Computed values

Al4PdGe in I4_1/amd was studied in r²SCAN, where its average volume of palladium atoms by Bader partitioning equals 37.0 Å^3, its average volume of aluminum atoms by Bader partitioning equals 9.3 Å^3 and its average volume of germanium atoms by Bader partitioning equals 32.8 Å^3. FeEr7I12 in R-3 was studied in r²SCAN+rVV10, where its average volume of erbium atoms by Bader partitioning equals 17.8 Å^3, its average volume of iron atoms by Bader partitioning equals 29.2 Å^3 and its average volume of iodine atoms by Bader partitioning equals 45.9 Å^3. Within r²SCAN, CoGe in C2/m is found to have an average volume of cobalt atoms by Bader partitioning of 11.3 Å^3 and an average volume of germanium atoms by Bader partitioning of 13.1 Å^3. Cu5Pt6 in P1 was studied in r²SCAN, where its average volume of platinum atoms by Bader partitioning equals 16.3 Å^3 and its average volume of copper atoms by Bader partitioning equals 10.7 Å^3. Within r²SCAN, BaZnSe2O8 in R-3 is found to have an average volume of barium atoms by Bader partitioning of 24.2 Å^3, an average volume of zinc atoms by Bader partitioning of 8.7 Å^3, an average volume of selenium atoms by Bader partitioning of 8.1 Å^3 and an average volume of oxygen atoms by Bader partitioning of 14.5 Å^3. Within r²SCAN, ZnPdIr8B6 in Pmmm is found to have an average volume of iridium atoms by Bader partitioning of 15.5 Å^3, an average volume of palladium atoms by Bader partitioning of 14.8 Å^3, an average volume of zinc atoms by Bader partitioning of 10.9 Å^3 and an average volume of boron atoms by Bader partitioning of 6.0 Å^3. Sr3RhSn2 in Pnma was studied in r²SCAN, where its average volume of strontium atoms by Bader partitioning equals 23.0 Å^3, its average volume of rhodium atoms by Bader partitioning equals 31.4 Å^3 and its average volume of tin atoms by Bader partitioning equals 48.5 Å^3. Within r²SCAN, Au4Pd2Hf in C2/m is found to have an average volume of hafnium atoms by Bader partitioning of 12.1 Å^3, an average volume of palladium atoms by Bader partitioning of 17.0 Å^3 and an average volume of gold atoms by Bader partitioning of 20.3 Å^3. Sn4MnSe5 in I4 was studied in r²SCAN+rVV10, where its average volume of manganese atoms by Bader partitioning equals 13.8 Å^3, its average volume of tin atoms by Bader partitioning equals 23.8 Å^3 and its average volume of selenium atoms by Bader partitioning equals 30.0 Å^3. In4HgTe3 in Pmn2_1 was studied in r²SCAN+rVV10, where its average volume of mercury atoms by Bader partitioning equals 36.5 Å^3, its average volume of indium atoms by Bader partitioning equals 29.0 Å^3 and its average volume of tellurium atoms by Bader partitioning equals 48.2 Å^3. Within r²SCAN, ZrZn2Al5 in I4/mmm is found to have an average volume of zirconium atoms by Bader partitioning of 16.4 Å^3, an average volume of zinc atoms by Bader partitioning of 17.3 Å^3 and an average volume of aluminum atoms by Bader partitioning of 16.0 Å^3. PdBaN in P4_2/mmc was studied in r²SCAN, where its average volume of barium atoms by Bader partitioning equals 24.9 Å^3, its average volume of palladium atoms by Bader partitioning equals 24.5 Å^3 and its average volume of nitrogen atoms by Bader partitioning equals 13.5 Å^3. Within r²SCAN, ZrCo8Zn3 in P3m1 is found to have an average volume of zirconium atoms by Bader partitioning of 13.0 Å^3, an average volume of cobalt atoms by Bader partitioning of 12.5 Å^3 and an average volume of zinc atoms by Bader partitioning of 12.8 Å^3. Pr2SnS5 in Pbam was studied in r²SCAN, where its average volume of praseodymium atoms by Bader partitioning equals 19.0 Å^3, its average volume of tin atoms by Bader partitioning equals 15.0 Å^3 and its average volume of sulfur atoms by Bader partitioning equals 25.3 Å^3. Within r²SCAN, IrCo4 in Imma is found to have an average volume of cobalt atoms by Bader partitioning of 10.3 Å^3 and an average volume of iridium atoms by Bader partitioning of 17.1 Å^3. Zn3Cr2Ti4C3 in C2/c was studied in r²SCAN, where its average volume of titanium atoms by Bader partitioning equals 9.8 Å^3, its average volume of chromium atoms by Bader partitioning equals 10.7 Å^3, its average volume of zinc atoms by Bader partitioning equals 18.9 Å^3 and its average volume of carbon atoms by Bader partitioning equals 11.7 Å^3. Bi2InPd8 in Immm was studied in r²SCAN, where its average volume of palladium atoms by Bader partitioning equals 17.3 Å^3, its average volume of indium atoms by Bader partitioning equals 14.7 Å^3 and its average volume of bismuth atoms by Bader partitioning equals 21.0 Å^3. La4MgAgZn2 in R-3m was studied in r²SCAN, where its average volume of lanthanum atoms by Bader partitioning equals 27.2 Å^3, its average volume of magnesium atoms by Bader partitioning equals 22.2 Å^3, its average volume of silver atoms by Bader partitioning equals 31.4 Å^3 and its average volume of zinc atoms by Bader partitioning equals 30.6 Å^3. ZnCuRhSc in F-43m was studied in r²SCAN, where its average volume of scandium atoms by Bader partitioning equals 9.9 Å^3, its average volume of rhodium atoms by Bader partitioning equals 20.6 Å^3, its average volume of copper atoms by Bader partitioning equals 15.0 Å^3 and its average volume of zinc atoms by Bader partitioning equals 13.4 Å^3. Within r²SCAN, CaCu3Se3 in R-3 is found to have an average volume of calcium atoms by Bader partitioning of 13.5 Å^3, an average volume of copper atoms by Bader partitioning of 13.9 Å^3 and an average volume of selenium atoms by Bader partitioning of 28.8 Å^3. Au2CaSb2 in P2_1/m was studied in r²SCAN+rVV10, where its average volume of calcium atoms by Bader partitioning equals 14.8 Å^3, its average volume of gold atoms by Bader partitioning equals 26.5 Å^3 and its average volume of antimony atoms by Bader partitioning equals 28.3 Å^3. SnCuF5 in C2/c was studied in r²SCAN, where its average volume of copper atoms by Bader partitioning equals 13.3 Å^3, its average volume of tin atoms by Bader partitioning equals 9.9 Å^3 and its average volume of fluorine atoms by Bader partitioning equals 16.0 Å^3. Within r²SCAN, HfSr2GeO6 in P4/mmm is found to have an average volume of strontium atoms by Bader partitioning of 16.0 Å^3, an average volume of hafnium atoms by Bader partitioning of 9.3 Å^3, an average volume of germanium atoms by Bader partitioning of 6.4 Å^3 and an average volume of oxygen atoms by Bader partitioning of 13.0 Å^3. Within r²SCAN, SnNi15Ge4 in P4/mmm is found to have an average volume of nickel atoms by Bader partitioning of 10.8 Å^3, an average volume of tin atoms by Bader partitioning of 14.3 Å^3 and an average volume of germanium atoms by Bader partitioning of 12.4 Å^3. Au2AgPd in P4/mmm was studied in r²SCAN, where its average volume of palladium atoms by Bader partitioning equals 15.2 Å^3, its average volume of silver atoms by Bader partitioning equals 15.6 Å^3 and its average volume of gold atoms by Bader partitioning equals 18.1 Å^3. SnTl2As2O6 in P-3m1 was studied in r²SCAN+rVV10, where its average volume of thallium atoms by Bader partitioning equals 28.7 Å^3, its average volume of tin atoms by Bader partitioning equals 9.9 Å^3, its average volume of arsenic atoms by Bader partitioning equals 12.8 Å^3 and its average volume of oxygen atoms by Bader partitioning equals 14.4 Å^3. Al2PtV in P4/mmm was studied in r²SCAN, where its average volume of vanadium atoms by Bader partitioning equals 12.6 Å^3, its average volume of platinum atoms by Bader partitioning equals 27.7 Å^3 and its average volume of aluminum atoms by Bader partitioning equals 8.8 Å^3. Within r²SCAN, Sc6O2N in R-3 is found to have an average volume of scandium atoms by Bader partitioning of 16.8 Å^3, an average volume of oxygen atoms by Bader partitioning of 12.7 Å^3 and an average volume of nitrogen atoms by Bader partitioning of 14.8 Å^3. HfTiB4 in Immm was studied in r²SCAN, where its average volume of hafnium atoms by Bader partitioning equals 11.1 Å^3, its average volume of titanium atoms by Bader partitioning equals 8.8 Å^3 and its average volume of boron atoms by Bader partitioning equals 8.9 Å^3. Within r²SCAN, L21 AlMnPd2 is found to have an average volume of palladium atoms by Bader partitioning of 19.9 Å^3, an average volume of manganese atoms by Bader partitioning of 10.8 Å^3 and an average volume of aluminum atoms by Bader partitioning of 7.5 Å^3. Within r²SCAN, AgPbSe2O6 in C2/c is found to have an average volume of silver atoms by Bader partitioning of 18.2 Å^3, an average volume of lead atoms by Bader partitioning of 21.4 Å^3, an average volume of selenium atoms by Bader partitioning of 16.2 Å^3 and an average volume of oxygen atoms by Bader partitioning of 15.3 Å^3. Within r²SCAN, Sr2Ni5Zn12 in R-3m is found to have an average volume of strontium atoms by Bader partitioning of 18.0 Å^3, an average volume of nickel atoms by Bader partitioning of 13.5 Å^3 and an average volume of zinc atoms by Bader partitioning of 15.5 Å^3.